First-principles data

ordered Na0.5Li0.5Ta0.5Nb0.5O3 [R3] by revPBE => average electron effective mass 1.39 m₀
ordered Sc0.625Al0.125In0.25N [P2] by PBEsol => average electron effective mass 0.45 m₀
Ag3NbTeS3 [R3m] by PBE => average electron effective mass 1.32 m₀
hexagonal CdH2O2, 2D sheet, N = 2 layers by r2SCAN+rVV10 => average electron effective mass 0.35 m₀
In3Ga3S2Se4 [Cm] by PBE+D3(BJ) => average electron effective mass 0.11 m₀
ordered Mg0.75Zn0.25Sn0.5Si0.5N2 [C2] by vdW-DF2 => average electron effective mass 0.25 m₀
Ca2AsBr [P3m1] by MS2 (remark: doubtful) => average electron effective mass 0.76 m₀
ordered Ta0.75Nb0.25N [C2] by r²SCAN (remark: doubtful) => average electron effective mass 0.51 m₀
InAlO3 [Cm] by PBE => average electron effective mass 0.26 m₀
Cs5AgSeS2 [Cm] by PBE => average electron effective mass 0.35 m₀
2H-WTe2 [P63/mmc], 2D sheet, N = 2 layers by rev-vdW-DF2 (remark: doubtful) => average electron effective mass 0.46 m₀
ordered InSe0.5S0.5 [Cm] by vdW-DF-cx => average electron effective mass 0.10 m₀
LaScAs2O8 [I-4m2] by PBE => average electron effective mass 0.56 m₀
alpha-GeSe [Pnma] by RPBE => average electron effective mass 0.21 m₀
MoSeTe [C2/m] by PBE+D3(BJ) => average electron effective mass 0.51 m₀
HfZr2SnS8 [Cm] by PBE+D3(BJ) => average electron effective mass 0.53 m₀